First-principles data

formula, space group, case, theory, remark, result
PZT 50/50, R3m, Pt dopant on a Ti site (PtTi), r2SCAN, this charge state isn't settled, nearest-neighbor Pt-O distance (charge state +4) 1.97 angstrom; displacement of Pt from the lattice site in charge state +4 0.11 angstrom
normal spinel magnesium aluminate, -, Pt dopant on an Al site (PtAl), r2SCAN, this charge state isn't settled, nearest-neighbor Pt-O distance (charge state -1) 2.05 angstrom; displacement of Pt from the lattice site in charge state -1 0.01 angstrom; nearest-neighbor Pt-O distance (charge state -3) 2.03 angstrom; displacement of Pt from the lattice site in charge state -3 1.08 angstrom